Computed values

Q: What does r2SCAN + T-matrix and Boltzmann transport give for silicon-site cadmium in 3C-silicon carbide (charge +1, 3 unpaired electrons, no free-carrier scattering, 1e20 defects/cm³) (remark: this method missed its lab check on dopants that give free carriers; leaves out scattering by the defect's spin or reorientation)?
A: The mean phonon-defect scattering rate τ⁻¹ at 2 THz from the mass perturbation VM alone is 0.75 ns⁻¹, the mean phonon-defect scattering rate τ⁻¹ at 3 THz from the mass perturbation VM alone is 5.8 ns⁻¹, the mean phonon-defect scattering rate τ⁻¹ at 4 THz from the mass perturbation VM alone is 40 ns⁻¹, the mean phonon-defect scattering rate τ⁻¹ at 6 THz from the mass perturbation VM alone is 350 ns⁻¹, the mean phonon-defect scattering rate τ⁻¹ at 8 THz from the mass perturbation VM alone is 85 ns⁻¹ and the mean phonon-defect scattering rate τ⁻¹ at 12 THz from the mass perturbation VM alone is 58 ns⁻¹.